Calculated properties

Ni3Pt5GeSi3 (space group Pm); DFT-PBE; formation enthalpy -0.50 eV/atom
ordered Mg0.4Cd0.4Hg0.2Te (space group C2); r2SCAN+D3(BJ)-ATM; formation enthalpy -0.66 eV/atom
Ta3CN2 (space group Amm2), (010) slab, 18.5 Å thick; DFT-PBEsol; calculated bandgap 0.00 eV
ordered Cs1.5K0.5LiLaCl6 (space group P-4m2); DFT-PBE; formation enthalpy -2.16 eV/atom
ScAl2P3 (space group P-6m2); DFT-PBEsol; calculated bandgap 0.00 eV
ordered Sn0.75Si0.25 (space group P-4m2); GFN1-xTB (tight binding) (remark: doubtful); volume per atom 20.4 Å³/atom
rock-salt TiN (space group Fm-3m), (110) surface, 10.4 Å film; DFT-PBEsol; near-Fermi-level density of states (DOS, window half-width ≈ 0.2 eV) 0.452 states/eV per atom
HfTe2 (space group P-3m1), neutral hafnium monovacancy, 27-atom supercell, Hf-rich conditions; PBE+D3(BJ); defect formation energy 4.12 eV
Zn2HfSnO6 (space group R3); PBE0@PBE; calculated widest band gap in the vicinity of the Fermi level 5.309 eV; calculated highest occupied to lowest unoccupied eigenvalue gap 5.309 eV
Ga4Al2SbPAs4 (space group C2); DFT-PBE; effective mass of electrons 0.07 m₀
HfZrCN (space group P4/mmm), (110) surface, 6.9 Å film; DFT-PBE (remark: doubtful: it includes the strain energy of another functional's geometry); surface energy per unit area 1.55 J/m2
CdI2-type FeI2, sheet, 2-layer-thick film; rev-vdW-DF2 (remark: not the ground state); magnetic moment 1.33 μB per atom
TiTaRu2 (space group Pmma); DFT-PBE; volume per atom 15.3 Å³/atom
diaspore (HAlO2), (010) slab, 5.7 Å thick; DFT-PBEsol; ionization potential (IP) 7.25 eV
Na2Au (space group I4/mcm), substitutional silver impurity at the sodium site, substituted fraction x = 1/16; DFT-PBE (remark: doubtful: it includes the strain energy of another functional's geometry); substitution energy E_sub 0.41 eV
MnCoSn2O6 (space group R3); rSCAN (remark: not the ground state; doubtful); near-Fermi-level density of states (DOS, window half-width ≈ 0.4 eV) 0.053 states/eV per atom; spin polarisation near the Fermi level 54.91 %